Computed values

As1 Ga1 In1 P1 [No. 31] by GGA-PBEsol → Hill-averaged shear modulus GH 35.37 GPa, aggregate Young's modulus Y (VRH) 90.21 GPa